First-principles data

diamond cubic Si (Fd-3m), interstitial C, charge +1, C2v symmetry, local vibrational mode: the highest of 2, mainly a stretch of Si-C by r2SCAN => harmonic wavenumber 876 cm-1, harmonic wavenumber (64-site cell) 871 cm-1, harmonic wavenumber (¹³C in place of ¹²C at the defect's C) 851 cm-1, harmonic wavenumber (³⁰Si in place of ²⁸Si at a Si 1.77 Å from the defect's C) 869 cm-1